Simulation summary

| Crystal | System | Theory | Remark | O 1s binding energy shift in the initial-state approximation, relative to the O mean in the pristine film [eV] | Initial-state contribution to the O 1s binding energy shift, referenced to the same atom with no defect present [eV] |
|---|---|---|---|---|---|
| amorphous In-Ga-Zn oxide (In:Ga:Zn = 2:1:1) | O atom (bonded to 4 In; 2.93 Å from the defect) at interstitial H (charge -1; as a hydroxyl; nearest metals Zn at 2.3 Å, In at 2.6 Å, In at 2.7 Å, In at 3.0 Å and In at 3.0 Å) | DFT-r2SCAN | not checked against measurements; a learned potential made the glass; it may ionize in a larger cell; metals trap two of the electrons, and in HSE06 such forms are almost never as stable as charge +1; without the cell's charged background, about 0.2 eV higher per unit of positive charge; with the core hole its sign may differ | -0.04 | -0.11 |